Simulation summary

Q: What does HSE06 give for a manganese dopant on a gallium site in monoclinic Ga2O3 (lowest-energy configuration for each charge state) (remark: not checked against measurements)?
A: The relaxation volume (charge +1, Fermi level at the valence band top) is -3.0 Å³ and the relaxation volume (charge +1, Fermi level at the conduction band bottom) is 4.4 Å³.

Task: estimate the DD-r2SCAN result for a zirconium monovacancy in ZrSiO4 (I41/amd, No. 141) (lowest-energy configuration for each charge state) (remark: not checked against measurements).
Answer: relaxation volume (charge -2, Fermi level at the valence band top) 6.7 Å³, relaxation volume (charge -2, Fermi level at the conduction band bottom) -1.9 Å³, slope of the formation energy with tensile biaxial strain in the (001) plane (charge -2, Fermi level at the valence band top) -66 meV/%, slope of the formation energy with tensile strain under uniaxial stress along [100] (charge -2, Fermi level at the valence band top, minimum over orientations) -96 meV/% and slope of the formation energy with tensile strain under uniaxial stress along [100] (charge -2, Fermi level at the valence band top, maximum over orientations) 33 meV/%